Computed values

[LAK on r²SCAN geometries] amorphous ternary oxide containing gallium and zinc in a mole ratio of 1 to 5, O atom (bonded to 4 Zn; 3.69 Å from the defect) at interstitial H (charge +1; as a hydroxyl; nearest metals Ga at 2.5 Å, Zn at 2.6 Å, Zn at 2.9 Å, Zn at 2.9 Å and Zn at 3.0 Å) (remark: such values missed their lab check; a learned potential made the glass; the sign means little, as η is near 1): quadrupole coupling C_Q of ¹⁷O = 2.02 MHz
[r²SCAN with semicore states] amorphous In-Zn oxide (In:Zn = 1:2), O atom (bonded to 1 In and 3 Zn at 2.02 to 2.14 Å), defect-free, quenched sample 3 (remark: such values missed their lab check; a learned potential made the glass; the sign means little, as η is near 1): quadrupole coupling C_Q of ¹⁷O = -3.17 MHz
[DFT (r2SCAN)] amorphous In-Ga-Zn-O (In:Ga:Zn = 3:2:1), O atom (bonded to 1 In and 2 Ga; 3.52 Å from the defect) at interstitial H (charge -1; as a hydroxyl; nearest metals In at 2.6 Å, Ga at 2.6 Å, In at 2.6 Å, In at 2.6 Å and Ga at 2.9 Å) (remark: such values missed their lab check; a learned potential made the glass; it may ionize in a larger cell; metals trap two of the electrons, and in HSE06 such forms are almost never as stable as charge +1; the sign means little, as η is near 1): quadrupole coupling C_Q of ¹⁷O = 4.59 MHz, field-gradient asymmetry η = 0.99
[LAK on r²SCAN geometries] amorphous In-Ga-Zn oxide (In:Ga:Zn = 2:3:1), O atom (bonded to 2 In, 1 Ga and 1 Zn; 2.83 Å from the defect) at interstitial H (charge -1; as H on metal; nearest metals Ga at 1.5 Å, Ga at 2.5 Å, Ga at 2.7 Å, In at 2.9 Å and In at 3.2 Å) (remark: such values missed their lab check; a learned potential made the glass; usually not the lowest form at this charge): quadrupole coupling C_Q of ¹⁷O = 2.15 MHz